Calculated properties

According to transition-state theory on r2SCAN+rVV10, the reaction Zr-O + NH3 → Zr-NH2 + H-O of one molecule with one Zr-O bond in ZrO2 glass (at one 2.05 Å bond picked as typical, with the attacked Zr bonded to 7 O, and the leaving O to 3 Zr at angles of 98° and 140° to the bond) (remark: not checked against measurements; a learned potential made the glass; other bonds change too; the search is unsure in glasses with a metal; includes the molecule's move from another atom, where it may react more easily; the attacked bond doesn't fully break; no tunnelling or back reaction) has a log10 of the rate constant in s⁻¹ from the pre-reaction complex at 400 °C of 5.6 and a log10 of the rate constant in s⁻¹ from the pre-reaction complex at 900 °C of 8.9.
According to transition-state theory on ωB97M-V//PBE0-D3(BJ) with Lindemann falloff, the gas-phase reaction SiBr2(CH3)2 → SiBr(CH2)(CH3) + HBr (remark: this method missed its lab check on main-group rates; the saddle lies below the separated products) has a log10 of the first-order rate constant in s⁻¹ at 300 °C under 100 Pa of N2 of -15.0.
At the RPBE + harmonic transition-state theory on rescaled rev-vdW-DF2 geometries and vibrations level, outward N diffusion at Mo(110) (the most weakly bound atom of an adsorbed layer of 5.3 N atoms/nm² (3 per cell), with the others left on the surface, from its most stable site 2.15 to 4.3 Å deep to that up to 2.15 Å deep) (remark: not checked against measurements) shows a common logarithm of the first-order rate constant (s⁻¹) at 200 °C of 0.1, a common logarithm of the first-order rate constant (s⁻¹) at 300 °C of 2.3 and a common logarithm of the first-order rate constant (s⁻¹) at 400 °C of 3.9.
According to transition-state theory on ωB97M-V//PBE0-D3(BJ) with Lindemann falloff, the gas-phase reaction CHF3 → CF2 + HF (remark: this method missed its lab check on main-group rates) has a log10 of the first-order rate constant in s⁻¹ at 300 °C under 100 Pa of N2 of -14.0.
At the rev-vdW-DF2 + harmonic transition-state theory level, migration of the H atom deeper into Cu at its (110) surface (1.8 H atoms/nm², from its most stable site on the surface to that up to 2.15 Å deep, no tunneling) shows a common logarithm of the first-order rate constant (s⁻¹) at 200 °C of 3.3, a common logarithm of the first-order rate constant (s⁻¹) at 300 °C of 5.0 and a common logarithm of the first-order rate constant (s⁻¹) at 400 °C of 6.2.
At the transition-state theory on r2SCAN+rVV10 level, the reaction Si-Si + H2 → Si-H + H-Si of one molecule with one Si-Si bond in a-Si:H with 10 at.% H (H12Si108 model) (at one 2.37 Å bond picked for a low transition state, with the attacked Si bonded to 4 Si, and the leaving Si to 4 Si at angles of 84°, 121° and 131° to the bond) (remark: not checked against measurements; a learned potential made the glass; other bonds change too; may be several orders of magnitude too high; the highest of 2 saddles; a higher saddle may lie on the way; no tunnelling or back reaction) shows a log10 of the rate constant in s⁻¹ from the pre-reaction complex at 25 °C of -1.1.
According to transition-state theory on ωB97M-V//PBE0-D3(BJ) with Lindemann falloff, the gas-phase reaction Al(N(CH3)2)2(CH3O) → AlH(N(CH3)2)2 + HCHO (remark: this method missed its lab check on main-group rates; the saddle lies below the separated products) has a log10 of the first-order rate constant in s⁻¹ at 300 °C under 100 Pa of N2 of -6.2.
According to transition-state theory on CCSD(T)//PBE0-D3(BJ) with Lindemann falloff, the gas-phase reaction CH3CHCCCH2 → CH3CCCCH + H2 (remark: the same calculation in ωB97M-V missed its lab check on main-group rates) has a log10 of the first-order rate constant in s⁻¹ at 300 °C under 100 Pa of N2 of -17.3.
According to rev-vdW-DF2 + harmonic transition-state theory, outward diffusion of F at the Si-terminated tetragonal MoSi2(112) surface (1.2 F atoms/nm², from its most stable site up to 2.15 Å deep to that on the surface) (remark: not checked against measurements; a host atom moved far off its site; the saddle leads to a state with a displaced host atom) has a common logarithm of the first-order rate constant (s⁻¹) at 200 °C of 2.8, a common logarithm of the first-order rate constant (s⁻¹) at 300 °C of 4.5 and a common logarithm of the first-order rate constant (s⁻¹) at 400 °C of 5.8.
At the transition-state theory on r2SCAN+rVV10 level, the reaction P=O + HF → P(F)-OH of one molecule with one P=O bond in borophosphosilicate glass with three B and two P to 14 Si (modelled as Si28B6P4O75) (at one 1.46 Å bond picked for a low transition state and for a low product, with the attacked P bonded to 4 O, and the double bond's O to 1 P) (remark: not checked against measurements; the glass is a bond-switching model; other bonds change too; may be several orders of magnitude too high; the highest of 2 saddles; no tunnelling or back reaction) shows a log10 of the rate constant in s⁻¹ from the pre-reaction complex at 25 °C of 4.6 and a log₁₀ of the pseudo-first-order rate constant per bond in s⁻¹, in equilibrium with gas at 1 bar and 25 °C of 4.6.
According to transition-state theory on CCSD(T)//PBE0-D3(BJ) with Lindemann falloff, the gas-phase reaction Sc(Me-amd)Cp2 → Sc(CH3NC(CH2)NCH3)Cp + CpH (Me-amd: N,N'-dimethylacetamidinate) (remark: the same calculation in ωB97M-V missed its lab check on main-group rates; the saddle lies below the separated products) has a log10 of the first-order rate constant in s⁻¹ at 300 °C under 100 Pa of N2 of -10.1.
At the transition-state theory on r2SCAN+rVV10 level, the reaction Si-O + HF → Si-F + H-O of one molecule with one Si-O bond in amorphous Si36O75H6 cell representing SiO2 with one OH per six silicon atoms (at one 1.61 Å bond picked for a low transition state, with the attacked Si bonded to 4 O, and the leaving O to 2 Si at an angle of 130° to the bond) (remark: not checked against measurements; the glass is a bond-switching model; may be several orders of magnitude too high; the attacked bond doesn't fully break; no tunnelling or back reaction) shows a log10 of the rate constant in s⁻¹ from the pre-reaction complex at 25 °C of -3.4 and a log₁₀ of the pseudo-first-order rate constant per bond in s⁻¹, in equilibrium with gas at 1 bar and 25 °C of -3.4.
According to rev-vdW-DF2 + harmonic transition-state theory, C in-diffusion at Al/Co-terminated CoAl(110) (1.5 C atoms/nm², from its most stable site on the surface to that up to 2.15 Å deep) (remark: not checked against measurements) has a common logarithm of the first-order rate constant (s⁻¹) at 200 °C of -0.2, a common logarithm of the first-order rate constant (s⁻¹) at 300 °C of 2.1 and a common logarithm of the first-order rate constant (s⁻¹) at 400 °C of 3.8.
At the transition-state theory on ωB97M-V//PBE0-D3(BJ) with Lindemann falloff level, the gas-phase reaction cyclo[CH(SiH3)CHCHCHCH] → cyclo[C(SiH2)CHCHCHCH] + H2 (remark: this method missed its lab check on main-group rates) shows a log10 of the first-order rate constant in s⁻¹ at 300 °C under 100 Pa of N2 of -15.1.
According to transition-state theory on ωB97M-V//PBE0-D3(BJ) with Lindemann falloff, the gas-phase reaction Al(CH3CH(CH2)CH3)2Br → Al(CH3CH(CH2)CH3)(CH3)Br + CH3CHCH2 (remark: this method missed its lab check on main-group rates) has a log10 of the first-order rate constant in s⁻¹ at 300 °C under 100 Pa of N2 of -0.9.
At the RPBE + harmonic transition-state theory on rescaled rev-vdW-DF2 geometries and vibrations level, outward H diffusion at Ir(111) (1.7 H atoms/nm², from its most stable site up to 2.15 Å deep to that on the surface, no tunneling) shows a common logarithm of the first-order rate constant (s⁻¹) at 200 °C of 12.8, a common logarithm of the first-order rate constant (s⁻¹) at 300 °C of 12.9 and a common logarithm of the first-order rate constant (s⁻¹) at 400 °C of 12.9.
According to BEEF-vdW + harmonic transition-state theory on rescaled rev-vdW-DF2 geometries and vibrations, outward diffusion of C at the Al/Ni-terminated NiAl(110) surface (1.4 C atoms/nm², from its most stable site 2.15 to 4.3 Å deep to that up to 2.15 Å deep) (remark: not checked against measurements; a whole plane shifted sideways, so it may depend on the slab's size) has a common logarithm of the first-order rate constant (s⁻¹) at 200 °C of 12.1, a common logarithm of the first-order rate constant (s⁻¹) at 300 °C of 12.3 and a common logarithm of the first-order rate constant (s⁻¹) at 400 °C of 12.4.
At the BEEF-vdW + harmonic transition-state theory on rescaled rev-vdW-DF2 geometries and vibrations level, Cl in-diffusion at Al-terminated RuAl(100) (1.4 Cl atoms/nm², from its most stable site up to 2.15 Å deep to that 2.15 to 4.3 Å deep) (remark: not checked against measurements; a host atom moved far off its site; the saddle leads to a state with a displaced host atom) shows a common logarithm of the first-order rate constant (s⁻¹) at 200 °C of -1.8, a common logarithm of the first-order rate constant (s⁻¹) at 300 °C of 0.7 and a common logarithm of the first-order rate constant (s⁻¹) at 400 °C of 2.4.
According to transition-state theory on r2SCAN-D4//PBE0-D3(BJ) with Lindemann falloff, the gas-phase reaction Si3H8 → SiH3SiSiH3 + H2 (remark: the same calculation in ωB97M-V missed its lab check on main-group rates; the saddle lies below the separated products) has a log10 of the first-order rate constant in s⁻¹ at 300 °C under 100 Pa of N2 of -4.4.
According to transition-state theory on ωB97M-V//PBE0-D3(BJ) with Lindemann falloff, the gas-phase reaction SiF(CH3)3 → Si(CH2)(CH3)2 + HF (remark: this method missed its lab check on main-group rates; the saddle lies below the separated products) has a log10 of the first-order rate constant in s⁻¹ at 300 °C under 100 Pa of N2 of -17.1.
According to transition-state theory on r2SCAN+rVV10, the reaction Si-CH3 + HCl → Si-Cl + CH4 of one molecule with one Si-CH3 bond in hydrogenated amorphous silicon carbonitride (SiCN:H) with 39% H (modelled as Si36N22C28H54) (at one 1.86 Å bond picked as typical, with the attacked Si bonded to 2 N and 2 C, and the leaving C to 3 H and 1 Si at angles of 110°, 110° and 113° to the bond) (remark: not checked against measurements; the glass is a bond-switching model; may be several orders of magnitude too high; the highest of 2 saddles; a higher saddle may lie on the way; no tunnelling or back reaction) has a log10 of the rate constant in s⁻¹ from the pre-reaction complex at 25 °C of -10.7 and a log₁₀ of the pseudo-first-order rate constant per bond in s⁻¹, in equilibrium with gas at 1 bar and 25 °C of -14.5.
At the r2SCAN+rVV10 + harmonic transition-state theory on rescaled rev-vdW-DF2 geometries and vibrations level, inward diffusion of H at the Si-terminated C54-TiSi2(111) surface (axes a < b < c, the most weakly bound atom of an adsorbed layer of 10.3 H atoms/nm² (7 per cell), with the others left on the surface, from its most stable site up to 2.15 Å deep to that 2.15 to 4.3 Å deep, no tunneling) (remark: not checked against measurements; the clean surface is partly reconstructed; the shallow and deep sites lie at nearly one depth; the layer reconstructs the surface, and other reconstructions may be lower) shows a common logarithm of the first-order rate constant (s⁻¹) at 200 °C of 12.4, a common logarithm of the first-order rate constant (s⁻¹) at 300 °C of 12.5 and a common logarithm of the first-order rate constant (s⁻¹) at 400 °C of 12.6.
At the transition-state theory on PBE0-D3(BJ) with Lindemann falloff level, the gas-phase reaction Rh(MeCp)(chd) → Rh(cyclo[CH2CHCHCHCHCH]) + cyclo[C(CH3)CHCH2CHCH] (chd: 1,3-cyclohexadiene) (remark: the same calculation in ωB97M-V missed its lab check on main-group rates; the saddle lies below the separated products; a ground state's spin is unsure) shows a log10 of the first-order rate constant in s⁻¹ at 300 °C under 100 Pa of N2 of -13.1.
According to transition-state theory on ωB97M(2)//PBE0-D3(BJ) with Lindemann falloff, the gas-phase reaction Ir(EtCp)(cod) → IrH(cod) + cyclo[C(CHCH3)CHCHCHCH] (cod: 1,5-cyclooctadiene) (remark: the same calculation in ωB97M-V missed its lab check on main-group rates; the saddle lies below the separated products) has a log10 of the first-order rate constant in s⁻¹ at 300 °C under 100 Pa of N2 of -16.5.
At the BEEF-vdW + harmonic transition-state theory on rescaled rev-vdW-DF2 geometries and vibrations level, outward diffusive transport of O at the mixed Al–Sc termination of Al3Sc(111) (the most weakly bound atom of an adsorbed layer of 10.3 O atoms/nm² (9 per cell), with the others left on the surface, from its most stable site up to 2.15 Å deep to that on the surface) (remark: not checked against measurements; the layer reconstructs the surface, and other reconstructions may be lower) shows a common logarithm of the first-order rate constant (s⁻¹) at 200 °C of -4.6, a common logarithm of the first-order rate constant (s⁻¹) at 300 °C of -1.5 and a common logarithm of the first-order rate constant (s⁻¹) at 400 °C of 0.7.
According to transition-state theory on r2SCAN+rVV10, the reaction Si-O + NH3 → Si-NH2 + H-O of one molecule with one Si-O bond in fluorosilicate glass (SiOF) with 7 atomic percent fluorine (model composition Si36F8O68) (at one 1.62 Å bond picked as typical, with the attacked Si bonded to 4 O, and the leaving O to 2 Si at an angle of 142° to the bond) (remark: not checked against measurements; the glass is a bond-switching model; other bonds change too; may be several orders of magnitude too high; includes the molecule's move from another atom, where it may react more easily; no tunnelling or back reaction) has a log10 of the rate constant in s⁻¹ from the pre-reaction complex at 25 °C of -15.9.
According to RPBE + harmonic transition-state theory on rescaled rev-vdW-DF2 geometries and vibrations, outward diffusive transport of O at the mixed Ni–Si termination of NiSi(111) (axes b < a < c, the most weakly bound atom of an adsorbed layer of 5.2 O atoms/nm² (4 per cell), with the others left on the surface, from its most stable site up to 2.15 Å deep to that on the surface) (remark: not checked against measurements; the layer reconstructs the surface, and other reconstructions may be lower; rough, as the saddle is mainly a motion of other atoms; the saddle leads to a state with a displaced host atom) has a common logarithm of the first-order rate constant (s⁻¹) at 200 °C of 8.3, a common logarithm of the first-order rate constant (s⁻¹) at 300 °C of 9.1 and a common logarithm of the first-order rate constant (s⁻¹) at 400 °C of 9.8.
At the transition-state theory on ωB97M-V//PBE0-D3(BJ) with Lindemann falloff level, the gas-phase reaction Al(CH3)BrCl → AlBr + CH3Cl (remark: this method missed its lab check on main-group rates; the program warned about an electronic state) shows a log10 of the first-order rate constant in s⁻¹ at 300 °C under 100 Pa of N2 of -25.8.
According to transition-state theory on r2SCAN-D4//PBE0-D3(BJ) with Lindemann falloff, the gas-phase reaction CH3NHCH2CH2N(CH3)CH3 → CH3N(CH3)CHCH2 + CH3NH2 (remark: the same calculation in ωB97M-V missed its lab check on main-group rates) has a log10 of the first-order rate constant in s⁻¹ at 300 °C under 100 Pa of N2 of -10.5.
According to rev-vdW-DF2 + harmonic transition-state theory, inward diffusion of C at the Rh(110) surface (1.6 C atoms/nm², from its most stable site on the surface to that up to 2.15 Å deep) has a common logarithm of the first-order rate constant (s⁻¹) at 200 °C of 3.6, a common logarithm of the first-order rate constant (s⁻¹) at 300 °C of 5.3 and a common logarithm of the first-order rate constant (s⁻¹) at 400 °C of 6.4.
At the rev-vdW-DF2 + harmonic transition-state theory level, inward diffusion of C at the Ru/Si-terminated CsCl-type RuSi(110) surface (1.4 C atoms/nm², from its most stable site on the surface to that up to 2.15 Å deep) (remark: not checked against measurements) shows a common logarithm of the first-order rate constant (s⁻¹) at 200 °C of 2.2, a common logarithm of the first-order rate constant (s⁻¹) at 300 °C of 4.1 and a common logarithm of the first-order rate constant (s⁻¹) at 400 °C of 5.4.
According to transition-state theory on r2SCAN+rVV10, the reaction B-N + H2O → B-OH + H-N of one molecule with one B-N bond in amorphous SiBCN with 8 at.% H (Si28B24N54C8H10 model) (at one 1.49 Å bond picked as typical, with the attacked B bonded to 2 N and 1 C, and the leaving N to 1 B and 2 Si at angles of 104° and 129° to the bond) (remark: not checked against measurements; the glass is a bond-switching model; this glass's gap and easiest reactions may be those of defects; no tunnelling or back reaction) has a log10 of the rate constant in s⁻¹ from the pre-reaction complex at 400 °C of -0.4, a log₁₀ of the pseudo-first-order rate constant per bond in s⁻¹, in equilibrium with gas at 1 bar and 400 °C of -2.2, a log10 of the rate constant in s⁻¹ from the pre-reaction complex at 900 °C of 4.6 and a log₁₀ of the pseudo-first-order rate constant per bond in s⁻¹, in equilibrium with gas at 1 bar and 900 °C of 1.0.